First-principles data

Ca4SiGeO8 (Cmmm) | HSE06 | formation energy -2.80 eV/atom
MgIr2Sn2 (Pmmn), neutral Ir vacancy (8-fold site), 30-atom cell | HISS | density of states within about 0.4 eV of the Fermi level 0.273 states/eV per atom
CsBiO2 (C2/c), Sb substituting for Bi, 1 in 8 | HSE06 | lattice constant a 8.351 Å | lattice constant b 9.794 Å | lattice constant c 5.914 Å | mean distance from the doped site to its 4 nearest neighbours 2.079 Å | change in volume per atom -0.241 %
Sr2PdCuAs2 (P-6m2), Ca substituting for Sr, 1 in 8 | HISS (remark: doubtful) | density of states within about 0.4 eV of the Fermi level 0.181 states/eV per atom